Simulation summary

## one Sr atom on free-standing graphene with a divacancy whose 4 rim atoms are replaced by N
RPBE on r²SCAN+rVV10 geometries results
remark: the same calculation in r2SCAN+rVV10 missed its lab check
binding energy (at its deepest site, against the free atom, positive if bound): 4.79 eV
energy relative to the free atom (at the transition state for passing through): -1.29 eV
energy relative to an adatom on the pristine sheet (at its deepest site): -4.43 eV
energy relative to an adatom on the pristine sheet (at the transition state for passing through): -0.93 eV

## α-cristobalite SiO2(101) slab terminated by 4.9 single Si–OH groups per nm² of surface, etch step (*O)3Si(CH3) + H2O(g) → (*O)3Si(OH) + CH4(g) (H2O replacing CH3), 1.63 nm² cell
HSE06-D3(BJ)//r²SCAN+rVV10 results
remark: r2SCAN+rVV10 missed its lab check on barriers
activation barrier (from the adsorbed state): 2.44 eV
transition-state energy (relative to the separated reactants): 1.73 eV
reverse barrier (from the adsorbed products): 2.97 eV

## polar orthorhombic (Pca21) ZrO2 with Ce on 9.38% of the cation sites, stress-free, one quasi-random Zr29Ce3O64 cell, uniform polarization reversal through the tetragonal structure
DFT (PBEsol) results
remark: the same calculation in r2SCAN+rVV10 missed its lab check; real films switch at far lower fields
intrinsic coercive field from the path's steepest slope (forward): 7.5 MV/cm
intrinsic coercive field from the path's steepest slope (backward): 7.0 MV/cm

## polycrystalline CsCl-type RhAl line with an insulating liner 2 nm thick, trench twice as deep as wide, 295 K, diffuse walls, grains as long as the conductor is wide
PBEsol + a Boltzmann-Landauer line model results
remark: not checked against measurements; some of the line model's inputs missed their lab checks; the grain boundaries' resistance may not be converged
resistance per length (10 nm wide trench): 8330 Ω/μm
resistance per length (15 nm wide trench): 1690 Ω/μm
resistance per length (20 nm wide trench): 617 Ω/μm
resistance per length (50 nm wide trench): 35.7 Ω/μm